r2SCAN predicts that InMnTiC (space group #186) has a ΔE_f of -0.43 eV/atom.